Ga2InYN4 [I-4, #82]
functional: DFT (PBEsol)
calculated minimum direct energy gap: 1.583 eV

Hg3Mg3S4Se2 [P3m1, #156], cell parameters taken from Cd3Hg3S4Se2
functional: B3PW91
calculated minimum direct energy gap: 1.137 eV

Sn3SbO4F3 [R3, #146]
functional: r2SCAN+rVV10
calculated minimum direct energy gap: 3.250 eV

LaHSe2 [P21/m, #11]
functional: r2SCAN+D3(BJ)
calculated minimum direct energy gap: 2.345 eV

Al2PAs [P3m1, #156], at 1 GPa
functional: WC
calculated minimum direct energy gap: 1.930 eV

Sn2Pb3MgSe6 [C2/m, #12], at 4 GPa
functional: HSE06 hybrid DFT
calculated minimum direct energy gap: 0.287 eV

AgCaCl3 [P-31m, #162]
functional: r2SCAN meta-GGA
calculated minimum direct energy gap: 3.817 eV

Zn2CdS2Se [I-4m2, #119]
functional: HSE06 hybrid DFT
calculated minimum direct energy gap: 2.425 eV

Ba2La4SO7 [R3m], +4.5% biaxial strain in the (0001) plane
functional: DD-RSH-CAM
calculated minimum direct energy gap: 5.570 eV

K2RbCsOI2 [I4mm, #107]
functional: DD-RSH-CAM
calculated minimum direct energy gap: 4.326 eV

AlHg2CuTe4 [I-4, #82]
functional: GW (G₀W₀@HSE06)
calculated minimum direct energy gap: 0.979 eV

AgLuCs2Br6 [Fm-3m, #225]
functional: TASK
calculated minimum direct energy gap: 5.133 eV

lanthanum copper oxysulfide [P4/nmm, #129]
functional: HSE06 hybrid DFT
calculated minimum direct energy gap: 2.910 eV
experiment: band gap 3.1 eV (ZrCuSiAs type)

CdMg2CaO4 [Cmmm, #65], under biaxial strain of +1.5% in the (001) plane
functional: DFT-LDA
calculated minimum direct energy gap: 2.685 eV

GaAl3InCuSe8 [R3m, #160]
functional: DFT (PBEsol)
remark: doubtful: the gap is so narrow that the bands may be crossed or inverted
calculated minimum direct energy gap: 0.099 eV

BiGaMg2O6 [R3, #146]
functional: GW (G₀W₀@HSE06)
calculated minimum direct energy gap: 3.590 eV